When rhombohedral SbInNi2O6 [R3, rhombohedral] is calculated with PBEsol, the V/N is 11 Å³ per atom.